Relaxed structures from a DFT study of these cases:
- a Se vacancy with added 2 H near the interface of amorphous Al2O3 on monolayer WSe2
- a Se vacancy near the interface of amorphous Al2O3 on monolayer WSe2

They can include metastable forms and reference structures, such as a clean host or a free molecule. Learned potentials proposed many of the starting structures, and made any amorphous part.

A periodic cell (Al64H10O100Se31W16, charge -1, net moment 1 μB), relaxed in HSE06+D3(BJ):
221
Lattice="13.1978 0 0 0 11.4296 0 0 0 19.3007" pbc="T T T"
Se 7.733 1.368 1.433
Se 9.417 9.877 1.424
Se 1.198 1.336 1.513
Se 11.04 1.317 1.459
Se 4.455 1.357 1.5
Se 2.833 4.215 1.509
Se 6.143 4.202 1.52
Se 12.707 4.219 1.532
Se 4.487 7.047 1.5
Se 7.798 7.028 1.505
Se 1.164 7.077 1.534
Se 11.077 7.067 1.536
Se 2.816 9.928 1.506
Se 6.124 9.909 1.475
Se 12.726 9.969 1.5
Se 9.451 4.192 1.563
W 9.372 0.369 3.031
W 6.124 0.402 3.12
W 12.699 0.497 3.131
W 4.478 8.961 3.136
W 7.791 8.96 3.124
W 11.069 9.006 3.144
W 2.827 0.401 3.173
W 7.795 3.221 3.169
W 11.139 3.154 3.151
W 1.181 3.251 3.162
W 4.479 3.254 3.165
W 2.838 6.113 3.165
W 6.141 6.107 3.167
W 9.441 6.101 3.189
W 12.714 6.11 3.192
W 1.163 9.005 3.164
H 11.564 1.587 4.152
Se 4.497 1.345 4.809
Se 7.815 1.305 4.778
Se 1.148 1.367 4.821
Se 9.484 4.125 4.805
Se 2.829 4.206 4.823
Se 6.146 4.195 4.817
Se 12.721 4.158 4.833
Se 1.177 7.086 4.797
Se 4.494 7.068 4.807
Se 7.785 7.077 4.82
Se 11.073 7.102 4.83
Se 2.84 9.916 4.806
Se 6.135 9.927 4.76
Se 9.431 9.987 4.758
Se 12.678 10.022 4.787
H 10.365 1.619 5.976
H 1.177 7.46 7.05
H 1.565 10.98 7.056
Al 10.606 1.448 7.52
H 9.305 6.177 7.523
H 7.218 8.641 7.613
O 9.212 9.788 7.714
O 12.186 0.575 7.8
O 6.607 9.359 7.821
O 1.307 10.448 7.81
O 1.274 2.232 8.03
O 9.251 5.335 7.973
O 1.088 7.456 8.016
O 4.002 7.365 8.126
O 6.635 5.91 8.164
O 11.94 8.832 8.168
O 9.121 0.959 8.318
O 11.388 2.976 8.256
O 6.883 3.232 8.314
O 4.162 1.792 8.427
O 11.878 5.774 8.351
Al 7.971 10.771 8.415
O 6.639 0.52 8.464
Al 5.079 8.793 8.544
Al 12.878 2.056 8.575
O 4.159 4.584 8.574
O 4.089 10.239 8.632
Al 12.76 10.432 8.559
Al 12.593 7.259 8.704
Al 5.201 3.189 8.756
Al 7.744 4.775 8.831
Al 10.682 4.6 8.859
Al 5.155 6.168 8.925
Al 10.373 9.399 8.892
Al 5.001 0.309 9.007
Al 2.505 7.225 9.043
Al 2.509 1.906 9.137
Al 7.983 2.048 9.07
Al 2.272 10.2 9.357
O 9.125 3.527 9.498
O 11.323 10.684 9.746
O 5.708 7.84 9.842
O 2.067 5.772 9.898
O 9.828 8.18 9.995
O 0.577 9.909 9.963
O 2.53 0.375 10.068
Al 3.355 4.541 10.218
O 2.735 8.57 10.193
O 8.219 10.364 10.181
O 12.903 1.682 10.332
O 2.312 3.084 10.469
O 12.938 7.285 10.49
O 5.177 3.201 10.557
O 4.974 0.475 10.746
O 7.626 1.64 10.73
O 7.436 4.865 10.673
O 10.476 5.346 10.678
O 4.713 5.737 10.672
Al 11.733 0.445 11.003
Al 9.064 4.254 11.22
Al 0.753 5.902 11.157
Al 8.476 8.843 11.152
O 13.071 4.346 11.31
Al 10.666 7.191 11.323
Al 13.001 9.239 11.413
Al 8.418 0.167 11.486
Al 5.614 7.53 11.528
Al 5.994 1.679 11.584
Al 0.727 2.703 11.556
Al 5.851 4.588 11.594
Al 3.405 0.459 11.688
O 10.136 0.774 11.714
O 8.999 7.328 11.998
Al 2.846 8.544 11.984
O 6.795 8.757 12.023
O 11.386 8.791 12.007
O 10.283 3.305 12.162
Al 11.522 4.597 12.212
O 12.655 10.896 12.173
O 3.505 10.199 12.397
O 1.822 6.088 12.491
O 1.164 8.763 12.521
O 6.918 0.277 12.592
O 1.833 0.835 12.616
O 6.29 6.213 12.635
O 4.221 7.641 12.628
O 8.903 9.951 12.572
O 6.47 3.154 12.67
O 11.519 6.343 12.695
O 4.234 1.739 12.81
O 12.652 1.954 12.889
O 1.716 3.314 13.037
O 4.381 4.619 13.031
O 8.596 4.963 13.124
Al 7.964 6.608 13.133
Al 10.429 1.792 13.252
Al 10.568 9.797 13.262
Al 0.271 0.412 13.475
Al 7.227 9.507 13.612
Al 2.423 4.96 13.7
O 8.586 2.056 13.793
Al 4.828 6.297 13.792
Al 2.651 1.83 13.92
Al 5.078 3.078 13.925
Al 7.805 3.629 13.89
O 12.011 4.227 13.883
Al 3.826 10.229 14.126
O 10.703 11.359 14.096
Al 7.372 0.853 14.169
Al 0.25 3.278 14.212
Al 11.639 6.93 14.333
Al 1.031 8.85 14.264
O 7.745 7.87 14.362
O 10.753 8.512 14.524
O 5.455 9.805 14.61
O 0.363 10.429 14.703
O 3.382 6.026 14.822
O 2.738 8.965 14.822
O 7.792 10.721 14.821
O 3.258 0.308 14.879
O 0.936 1.743 14.932
O 6.42 4.163 14.872
O 0.054 7.54 14.935
O 6.018 1.667 14.951
O 10.831 2.191 14.988
O 3.568 3.051 14.963
O 1.187 4.677 14.963
Al 11.068 3.937 15.371
O 5.676 6.786 15.442
O 10.946 5.838 15.55
Al 10.544 0.533 15.774
O 9.266 4.056 15.944
Al 7.409 7.493 16.098
O 12.604 3.452 16.294
Al 4.229 6.272 16.324
Al 10.421 8.792 16.258
O 8.835 1.069 16.417
Al 5.65 10.021 16.382
Al 0.096 10.463 16.538
Al 3.104 0.366 16.638
O 12.164 0.427 16.563
Al 0.71 4.643 16.629
Al 6.465 4.563 16.566
O 9.233 7.577 16.627
Al 2.904 8.819 16.634
O 9.809 10.356 16.607
Al 8.116 10.786 16.563
Al 5.947 1.63 16.713
Al 0.248 1.764 16.681
Al 3.467 3.322 16.706
Al 9.497 5.806 16.716
Al 0.071 7.674 16.759
O 7.034 9.075 16.829
O 7.603 5.841 16.896
Al 8.82 2.693 17.013
O 4.682 4.645 16.995
O 12.037 8.931 16.95
O 1.224 9.039 16.984
O 3.957 10.229 16.955
O 6.47 0.018 17.096
O 1.415 0.341 17.106
O 4.197 1.727 17.175
O 7.009 2.972 17.267
O 1.842 3.426 17.29
O 3.585 7.45 17.336
O 0.292 6.119 17.412
O 10.082 2.741 18.21
O 10.345 5.377 18.199
H 11.26 5.672 18.201
H 11.752 2.234 18.34
O 12.736 2.075 18.429
H 10.275 3.694 18.376
H 13.089 2.85 18.884
